{"compound": "otherwise hydrogen-saturated 2×1 silicon (001) surface", "system": "band of the Sb-H stretch of SbH2 bonded to Ge (2 modes per cell) at the reacting site after the step SbH3(g) → SbH2* + H* (at the two atoms of one dimer (bare Ge and bare Ge)), 2.4 nm² per periodic cell", "method": "PBEsol", "remark": "the product may have lower forms", "mean length of the stretching bonds [Å]": 1.733}
{"compound": "fluorinated α-Al₂O₃(0001) with 10.2×10¹⁴ F/cm²", "system": "top Al atom (originally bonded to 3 F and 3 O) carrying 3 C2H5 (the surface has 3 F fewer), rebuilt surface, 1.37 nm² simulation cell", "method": "r2SCAN+rVV10", "remark": "a state may be metastable; the starting site has a lower form; the surface has many rebuilt forms, and lower ones may exist", "Bader charge of the Al atom [e]": 2.41, "total Bader charge of the ligands [e]": -2.25, "outward displacement of the Al atom [Å]": 0.58, "length of the Al atom's shortest bond to the surface [Å]": 1.85, "number of the Al atom's remaining bonds to the surface": 1}